DFT results

Within rev-vdW-DF2, C₂H₅-precovered (5.0 nm⁻²), Al-terminated Al₃Ta(110) with adsorbed TaBr₅ (supercell area of 1.4 nm²) is found to have a maximum Ta-Br bond length within the adsorbate of 2.49 angstrom.